HSE06 on r2SCAN+rVV10 geometries run on layered hexagonal (held flat) Al0.75Sc0.25N with Zn on 4.17% of the cation sites and O on 4.17% of the anion sites, stress-free, one quasi-random Al34Sc12Zn2N46O2 cell (remark: not checked against measurements) finished: ΔEv relative to wurtzite (anion alignment) = 0.99 eV, ΔEc relative to wurtzite (anion-aligned) = -0.44 eV
ωB97X-D3(BJ) run on gaseous Ta(NtBu)(NH2), name: amido(tert-butylimido)tantalum finished: Ta Hirshfeld charge = 0.33 e, net Hirshfeld charge on the t-butylimido ligand = -0.24 e, amido ligand charge (Hirshfeld) = -0.09 e